Mg2Zr5O12 (space group P-1)
functional: r²SCAN
bulk modulus K: 188 GPa